{"compound": "clean Si-Co-Si trilayer-terminated CoSi₂(111)", "system": "surface Co atom (bonded to 7 Si, and to Si of the adsorbate; 0.4 Å below the adsorbate-free surface's top heavy atom) beside reacted Si2Cl6 (split into Cl5Si2 (on Co) and Cl (on Co and Si)), adsorbate coverage of 0.91 per nm²", "method": "PBEsol ΔSCF on r²SCAN+rVV10 geometries", "remark": "its lab check passed, but had no case like this; other products may be lower", "Co 2p3/2 chemical shift referenced to the substrate's own Co 2p3/2 line [eV]": 0.12}
{"compound": "bare Co(0001)", "system": "surface Co atom (bonded to H and 9 Co, and to Si of the adsorbate; 0.1 Å above the adsorbate-free surface's top heavy atom; one of 3 alike) beside reacted SiH4 (split into SiH3 (on Co) and H (on Co)), coverage 1.19 per nm²", "method": "PBEsol ΔSCF on r²SCAN+rVV10 geometries", "remark": "its lab check passed, but had no case like this; other products may be lower; about the mean of a spin-split line", "Co 2p3/2 chemical shift referenced to the substrate's own Co 2p3/2 line [eV]": 0.00}